Calculated properties

HSE predicts that the (100) face of K$_2$CdSbH (space group P2$_1$/m) (7.1 Å film) has a computed min. direct gap of 1.233 eV. GGA-PBEsol gives Cu$_3$VSe$_2$S$_2$ (space group Cmm2) a volume per atom of 19.7 A^3/atom. HSE06+D3 predicts that a sheet of Cu2SnCl6 (space group R-3) (2 layers) has a VBM depth below vacuum of 6.98 eV. DFT-LDA predicts that O substituting for F in CaF2 (space group Fm-3m) (12.5% O) has a cell spin magnetic moment of 1 μB and a largest on-site spin moment of 0.479 μB. MACE-MPA-0 (machine-learned potential) gives TaTiW$_4$Re$_8$ (space group Amm2) a bulk elastic modulus of 337 GPa. r²SCAN gives Pt substituting for Co in CoNi2Zn (space group I4/mmm) (1 in 8) (remark: doubtful) a cell spin magnetic moment of 20.71 μB. DFT-LDA predicts that Cd substituting for Sn in Y3SnC (space group Pm-3m) (1 in 8) has an electronic density of states near the Fermi level (within about 0.4 eV) of 0.397 states/eV per atom. GGA-PBEsol predicts that a (010) slab of TaMoSi (about 12 Å thick ({100} on the underlying tetragonal axes), with V for the outermost Ta) has a computed band-gap energy of 0.00 eV.